Calculated properties

1. bare Ru(0001), reaction MoOF4 → MoF4* + O*, 1.01 nm² cell: rev-vdW-DF2//r2SCAN+rVV10 (remark: not checked against measurements; a structure isn't fully relaxed; its electronic state is in doubt) ΔE, separated reactants → adsorbed products -1.62 eV
2. *C2H2 + *O → *CHC + *OH on Rh(211): RPBE//rev-vdW-DF2 (remark: not checked against measurements) ΔE of reaction with adsorbates at infinite separation -0.58 eV
3. Al(CH3CH(CH2)CH3)2(ad) + ScBr3(ad) → Al(CH3CH(CH2)CH3)2Br(ad) + ScBr2(ad) on Al3Sc(111) (Al/Sc-terminated): optB88-vdW//rev-vdW-DF2 (remark: this method puts whole depositions too far uphill) ΔE of reaction with adsorbates at infinite separation 0.84 eV
4. bare Mo(110), reaction Mo(PhEt)2 → C16H19Mo* + H* (by C-H scission; Mo(PhEt)2 = bis(ethylbenzene)molybdenum), 1.12 nm² cell: RPBE//r2SCAN+rVV10 (remark: not checked against measurements; a structure isn't fully relaxed) energy of the adsorbed products relative to the separated reactants, with surface annealing -1.19 eV
5. α-cristobalite SiO2(101) with 4.9 single silanols per nm², reaction O-AlMe2* + OH → O-AlMe(CH2)* + H2O (hydrogen abstraction by a radical; following O-H* + AlMe3 → O-AlMe2* + CH4; the grafted Al is bonded to one O and one OH of the surface), 1.63 nm² cell: rev-vdW-DF2//r2SCAN+rVV10 (remark: not checked against measurements) E_rxn (non-interacting reactants to non-interacting products) -0.97 eV, energy change on going from infinitely separated reactants to surface-bound products, before any desorb -1.14 eV, ΔE_des (gaseous product) 0.17 eV
6. amorphous HfO2 surface bearing 6.7 OH groups per nm², reaction Hf(NMe2)4 → HfC8H24N4(H)* (in which the surface's O-H bond parts, with what it took from the surface in brackets; Hf(NMe2)4 = tetrakis(dimethylamido)hafnium) at a full inhibitor layer of hexamethyldisilazane (bound by SiMe3(NHSiMe3) + H* → SiC3H9* + SiC3H11N; 2.5 per nm²), less one molecule per cell,, surface cell area 1.19 nm²: optB88-vdW//r2SCAN+rVV10 (remark: not checked against measurements; a product has no bond to the surface, and might desorb; one patch of a glass that a learned potential made) ΔE, separated reactants → adsorbed products -1.35 eV
7. amorphous Si3N4 with surface densities of 4.3 NH2 and 4.3 NH per nm², reaction [C2F3O2]* + HfCp(NMe2)3 → NMe2* + [C2F3O2]Hf(C5H5)(NMe2)2 (HfCp(NMe2)3 = (cyclopentadienyl)tris(dimethylamido)hafnium) at a full inhibitor layer of CF3COOH (bound by CF3COOH + NH2* → C2O2F3* + NH3; 3.4 per nm²), less one molecule per cell,, surface cell area 1.16 nm²: rev-vdW-DF2//r2SCAN+rVV10 (remark: not checked against measurements; its edge-sharing tetrahedra may be unusually reactive; one patch of a glass that a learned potential made; the slab has a lower form) ΔE, separated reactants → adsorbed products -1.28 eV, reaction energy to the fully separated products, referenced to the separated reactants -0.65 eV
8. H-transfer step from adsorbed CH2CH(CH2)OH to the Ir(111) surface, CH2CH(CH2)OH* → CH2C(CH2)OH* + H*: optB88-vdW//rev-vdW-DF2 (remark: not checked against measurements) ΔE of reaction with adsorbates at infinite separation -0.17 eV
9. MoOCl3(a) → MoOCl2(a) + Cl(a) on the Si-terminated (110) face of Mo3Si: RPBE//rev-vdW-DF2 (remark: this method puts whole depositions too far uphill) ΔE of reaction with adsorbates at infinite separation -0.49 eV
10. the reaction Ta(CH3O)2N* → Ta(CH3O)2* + N* on N-terminated ε-TaN(10-11): r2SCAN+rVV10//rev-vdW-DF2 (remark: this method puts whole depositions too far uphill) ΔE of reaction with adsorbates at infinite separation 1.18 eV
11. decomposition of chemisorbed or physisorbed CH3CH2CH2CH2 to surface-bound CH3CH2CH2CH and H on N/Ti-terminated TiN(100): r2SCAN+rVV10//rev-vdW-DF2 (remark: not checked against measurements) ΔE of reaction with adsorbates at infinite separation 1.41 eV
12. H-transfer step from adsorbed CH3C(CH2)CH3 to the W(110) surface, CH3C(CH2)CH3* → CH3C(CH2)CH2* + H*: r2SCAN+rVV10//rev-vdW-DF2 (remark: not checked against measurements) ΔE of reaction with adsorbates at infinite separation -1.12 eV
13. pristine Cu(111), reaction CHO2* → H* + CO2 at a full inhibitor layer of HCOOH (bound by HCOOH → CHO2* + ½ H2; 6.7 per nm²), surface cell area 1.48 nm²: rev-vdW-DF2//r2SCAN+rVV10 (remark: r2SCAN+rVV10 missed its lab check on layers' densities and losses; other bonds change too) reaction energy to the adsorbed products 0.01 eV, overall reaction energy to the desorbed, non-interacting products 0.36 eV, energy of desorption of the volatile product 0.36 eV
14. HI* → H* + I* on Si-terminated tetragonal MoSi2(112) with 14.5 preadsorbed O atoms per nm², supercell area of 1.24 nm²: r2SCAN+rVV10//rev-vdW-DF2 (remark: not checked against measurements; the surface itself rearranges; the layer has a lower arrangement that the search missed; may include a further rebuilding of the surface; the products may have a lower form, or attract) ΔE of reaction with adsorbates at infinite separation -1.50 eV
15. AlF2I(a) → AlF2(a) + I(a) on the Al-terminated (110) face of Al3Ta: RPBE//rev-vdW-DF2 (remark: this method puts whole depositions too far uphill) ΔE of reaction with adsorbates at infinite separation 0.41 eV
16. reaction Ni(EtCp)2* → Ni(EtCp)* + (EtCp)* on Al/Ni-terminated NiAl(110): rev-vdW-DF2 (remark: this method puts whole depositions too far uphill) ΔE of reaction with adsorbates at infinite separation -1.71 eV
17. fluorine transfer from adsorbed Al(N(CH3)2)F to the Al-terminated RuAl(100) surface leaving adsorbed Al(N(CH3)2): rev-vdW-DF2 (remark: this method puts whole depositions too far uphill) ΔE of reaction with adsorbates at infinite separation 0.37 eV